Calculated properties

## IrGe (space group Pnma), (100) surface, 13.9 Å film
GGA-PBEsol results
surface energy per unit area: 2.32 J/m2